First-principles data

According to r2SCAN, K4Er3InO8 (space group #166) has a valence-band separation E_v1 − E_v2 of 0.00 eV.
At the r2SCAN+U level, Li5Mn2CrO8 (space group #12) shows a hole effective mass along the b axis of 7.0 m₀ and a hole effective mass along the c axis of 9.9 m₀.
At the r2SCAN+rVV10 level, C13H15ClN2O4 (space group P-1) shows an atomic volume of 9.2 Å³/atom.
According to r2SCAN+rVV10, La8As3Se5 (space group #166) has a R at λ = 450 nm of 24 %, a R at λ = 550 nm of 20 %, a R at λ = 633 nm of 11 % and a R at λ = 650 nm of 9 %.
At the r2SCAN level, Mg4In7Sn (space group #2) shows a density of states at the Fermi level with spin-orbit coupling of 0.38 per eV per atom.
According to HSE06, CsV2O5 (space group #14) has a computed smallest direct gap of 3.27 eV.
At the r2SCAN+rVV10 level, YS2Cl2 (space group #2) shows a valence band DOS mass of 10 m₀, a valence band effective density of states N_v at room temperature of 8.1e+20 cm⁻³ and a valence-band separation E_v1 − E_v2 of 0.58 eV.
According to r2SCAN, KNaGdTaO5 (space group P4/nmm) has a magnetization M of 0.78 μB per atom.
According to HSE06, C15H18N4O3 (space group #4) has a computed energy band gap of 4.36 eV.
According to r2SCAN, V2Ru5Si (space group #55) (remark: metallic, and in good metals electrons carry most of the heat) has a K/G of 1.96, a longitudinal sound velocity of 6.96 km s⁻¹, a transverse elastic wave velocity v_t of 3.83 km s⁻¹, an average sound speed v_avg of 4.27 km s⁻¹, a Debye temperature T_D of 539 K and a lower limit of lattice thermal conductivity of 1.5 W/(m·K).
According to r2SCAN shifted to the HSE06 gap, thallium tetrafluoroaluminate (space group #140) has a refractive index in the long-wavelength limit of 1.68, a high-frequency dielectric constant of 2.83, a refractive index at a wavelength of 589 nm of 1.71, a birefringence in the long-wavelength limit of 0.063, a Δn at 589 nm of 0.073 and an Abbe coefficient of 35.
According to r2SCAN, Mg2CuAuBi2 (space group #6) has a Cu 3d partial density of states at the Fermi level per eV per Cu atom of 0.054, an Au 5d partial density of states at the Fermi level per eV per Au atom of 0.043, a Bi 6s partial density of states at the Fermi level per eV per Bi atom of 0.019 and a Bi 6p partial density of states at the Fermi level per eV per Bi atom of 0.18.
According to r2SCAN, ErCo3B2 (space group #191) has an imaginary part of the dielectric constant due to interband transitions at 3 eV of 12 and an imaginary part of the dielectric constant due to interband transitions at 5 eV of 7.7.
At the r2SCAN+U shifted to the HSE06 gap level, Ni3PaO6 (space group #146) shows a refractive index in the long-wavelength limit of 2.66, a high-frequency dielectric constant of 7.07, a refractive index at a wavelength of 589 nm of 3.14, a birefringence in the long-wavelength limit of 0.589, a Δn at 589 nm of 0.848 and a photon energy hν at the 1 per micron onset of direct absorption of 1.63 eV.
According to r2SCAN, CuFeO (space group #129) has a Cu–O nearest-neighbor distance of 2.07 Å and a Fe–O nearest-neighbor distance of 2.12 Å.
According to r2SCAN, Pr3Co4Sn13 (space group #223) has a number of electrons in occupied 5p states per Sn atom of 2.6 and a normalized first moment of the occupied Sn 5p projected density of states about E_F of -3.23 eV.
At the r2SCAN+rVV10 level, PbHgCl4 (space group #15) shows a number of electrons in occupied 6s states per Pb atom of 2.0, an occupied Pb 6s band center relative to the valence band maximum of -5.73 eV, a number of electrons in occupied 6p states per Pb atom of 1.2, a number of electrons in occupied 5d states per Hg atom of 10, an occupied Hg 5d band center relative to the valence band maximum of -5.25 eV and a number of electrons in occupied 3p states per Cl atom of 5.5.
At the r2SCAN shifted to the HSE06 gap level, monoclinic barium magnesium disilicate shows a photon energy hν at the 1 per micron onset of direct absorption of 6.74 eV, a computed absorption threshold measured from the band-gap energy of 0.48 eV, a photon energy hν at the 10 per micron onset of direct absorption of 7.49 eV, an optical absorption coefficient for vertical transitions at a wavelength of 589 nm of 0.00 per μm and a limiting efficiency of a 0.5-micrometre-thick solar cell based on the direct absorption spectrum of 0.0 %.
At the r2SCAN level, ZrAgAu (space group #44) shows a worst-axis ρ_0λ of 23.9 ×10⁻¹⁶ Ω m².
At the r2SCAN level, HfTi5N5 (space group C2/m) shows a lightness in the CIE L*a*b* color space of 84, a color coordinate a* of 0.00, a b* (CIELAB color) of 6 and a chroma C* of 6.
According to r2SCAN+U, SrCaMn2O6 (space group Cmmm) has a formation energy of -2.50 eV/atom.
At the r2SCAN shifted to the HSE06 gap level, β-copper pyrophosphate shows a 589 nm refractive index along an indicatrix axis inclined at 27° to a of 1.65, a n at 589 nm along the indicatrix axis 47° from the crystallographic c axis of 1.83 and a refractive index n_b at 589 nm of 1.87.
At the HSE06 level, FeSn3(PO4)6 (space group #146) shows a computed energy band gap of 1.02 eV.
According to r2SCAN+rVV10, C28H28N2O4 (space group #2) has a formation energy of -0.12 eV/atom.